- Y2ScAlO6 (space group R-3), V_Y[0], 40-atom simulation cell, with respect to the elemental phases: r2SCAN formation energy 12.96 eV
- Ta3VO10 (space group P-4), Vac_Ta[0] (4-fold site), 28-atom simulation cell, with respect to the elemental phases: PBEsol formation energy 17.30 eV
- ScAlN2 (space group Pna21), neutral N vacancy (site 2 of 2), 32-atom cell, from the pure elements: SevenNet-0 (machine-learned potential) formation energy 4.42 eV
- o-HfO2 (space group Pca21), V_Hf[0], supercell size: 24 atoms, chemical potential limit: Hf-rich: PBEsol formation energy 16.51 eV
- antifluorite Li2O, V_O[0], supercell size: 48 atoms, chemical potential limit: Li-rich: SevenNet-l3i5+D3(BJ) (machine-learned potential) formation energy 1.73 eV
- LaNi2B2C (space group I4/mmm), Ni_B[0], 30-atom simulation cell, with respect to the elemental phases: LAK (remark: doubtful: it includes the strain energy of another functional's geometry) formation energy 2.39 eV
- Lu3In2N5 (space group C2/m), V_N[0] (site 3 of 3), 30-atom simulation cell, with respect to the elemental phases: PBE (remark: doubtful: it includes the strain energy of another functional's geometry) formation energy 2.73 eV
- B6N5P (space group R3), neutral B-on-P antisite, 48-atom cell, from the pure elements: PBEsol formation energy 2.11 eV